Computed values

- KSCN in Ima2: HSE06 hybrid DFT calculated band gap 5.4 eV
- AgTaSiO5 in No. 9: DD-r2SCANH with spin-orbit coupling calculated band gap 5.1 eV
- C2H in No. 166: HSE06+D3 calculated band gap 4.8 eV
- Ca2SbO3(OH)3 in No. 8: HSE06 hybrid DFT calculated band gap 5.1 eV
- PbB2O3F2 in No. 157: HSE06 hybrid DFT calculated band gap 6.7 eV
- Ni4Be3Si3 in P3m1: r2SCAN meta-GGA calculated band gap 0.0 eV
- In2Se3 in P21/m: HSE06 hybrid DFT calculated band gap 1.5 eV; vs measured: In2Se3 (phase not stated): band gap = 1.3 eV
- LiBeSb in P63mc: HSE06 hybrid DFT calculated band gap 1.3 eV
- ordered Mg0.25Hg0.25Cd0.5Te in No. 5: HSE06 hybrid DFT calculated band gap 1.8 eV
- Ba2LuSbS2 in No. 139: HSE06 hybrid DFT calculated band gap 0.5 eV
- Rb2Ga12Se13 in No. 174: r2SCAN+rVV10 calculated band gap 2.1 eV
- niobium oxytribromide (NbOBr3) in No. 40: r2SCAN+rVV10 calculated band gap 1.4 eV